Computed values

unsaturated bond on a Si atom bonded to three other Si atoms, close to the interface of HfO2 on Si(001), 0.6 Å into the Si from interface 1, the upper (001) face of Si against HfO2, total charge 0, reaction: Si-F + H2O → Si-OH + HF | HISS (remark: one path at one site in one model; the bonds that change differ from those named; an end point may not be fully relaxed; the path dips below its end; not checked against measurements) | ΔE of the final state (reference: passivated site alone at q = 0 and free H2O) 0.45 eV